HgCd2 (No. 139)
functional: r2SCAN + Boltzmann transport with electron-phonon scattering
remark: this method missed its lab check on Hall coefficients for a constant mean free path; the functionals disagree on the Hall coefficient's sign
weak-field ordinary Hall coefficient at 295 K with the magnetic field along the a axis: -0.232 ×10⁻¹⁰ m³/C
295 K low-field ordinary Hall coefficient (B along c, electrons negative, holes positive): -0.187 ×10⁻¹⁰ m³/C
295 K ordinary Hall coeff. (low field, avg. over directions, − for electrons, + for holes): -0.217 ×10⁻¹⁰ m³/C
lattice-scattering-limited Hall mobility at 295 K based on averages over directions: 1.7 cm2/V·s

Cs2AgAuCl6 (No. 225), r2SCAN structure
functional: r2SCAN + spin-orbit coupling + Boltzmann transport with a constant mean free path
remark: the same calculation in r2SCAN missed its lab check; without dispersion, so weakly bound layers or chains may lie too far apart; the mean Hall coefficient's sign depends on the scattering that is assumed
weak-field ordinary Hall coefficient at 295 K: -4.90 ×10⁻¹⁰ m³/C

YAuSi (No. 194), r2SCAN structure
functional: PBEsol + Boltzmann transport with a constant relaxation time
remark: the same calculation in r2SCAN missed its lab check on Hall coefficients for a constant mean free path; the mean Hall coefficient's sign depends on the scattering that is assumed
weak-field ordinary Hall coefficient at 295 K with the magnetic field along the a axis: 1.43 ×10⁻¹⁰ m³/C
295 K low-field ordinary Hall coefficient (B along c, electrons negative, holes positive): 17.0 ×10⁻¹⁰ m³/C
295 K ordinary Hall coeff. (low field, avg. over directions, − for electrons, + for holes): 6.63 ×10⁻¹⁰ m³/C

KNi2In9 (No. 191), r2SCAN structure
functional: r2SCAN + spin-orbit coupling + Boltzmann transport with a constant relaxation time
remark: the same calculation in r2SCAN missed its lab check on Hall coefficients for a constant mean free path; a component's sign depends on the scattering that is assumed
weak-field ordinary Hall coefficient at 295 K with the magnetic field along the a axis: 4.62 ×10⁻¹⁰ m³/C
295 K low-field ordinary Hall coefficient (B along c, electrons negative, holes positive): 8.24 ×10⁻¹⁰ m³/C
295 K ordinary Hall coeff. (low field, avg. over directions, − for electrons, + for holes): 5.83 ×10⁻¹⁰ m³/C

Ni2TiSn (Fm-3m), r2SCAN structure
functional: HSE06 + Boltzmann transport with a constant relaxation time
remark: the same calculation in r2SCAN missed its lab check on Hall coefficients for a constant mean free path; the lattice has imaginary phonons at 295 K in one or more functionals
weak-field ordinary Hall coefficient at 295 K: 2.44 ×10⁻¹⁰ m³/C

Ti2InN (P63/mmc), r2SCAN structure
functional: r2SCAN + Boltzmann transport with a constant mean free path
remark: this method missed its lab check
weak-field ordinary Hall coefficient at 295 K with the magnetic field along the a axis: -3.16 ×10⁻¹⁰ m³/C
295 K low-field ordinary Hall coefficient (B along c, electrons negative, holes positive): -3.97 ×10⁻¹⁰ m³/C
295 K ordinary Hall coeff. (low field, avg. over directions, − for electrons, + for holes): -3.43 ×10⁻¹⁰ m³/C

L21 Ni2ZrAl, r2SCAN structure
functional: r2SCAN + spin-orbit coupling + Boltzmann transport with a constant relaxation time
remark: the same calculation in r2SCAN missed its lab check on Hall coefficients for a constant mean free path; the lattice has imaginary phonons at 295 K in one or more functionals
weak-field ordinary Hall coefficient at 295 K: 0.201 ×10⁻¹⁰ m³/C

TiRh3 (Pm-3m), r2SCAN structure
functional: PBEsol + Boltzmann transport with a constant mean free path
remark: the same calculation in r2SCAN missed its lab check
weak-field ordinary Hall coefficient at 295 K: 1.25 ×10⁻¹⁰ m³/C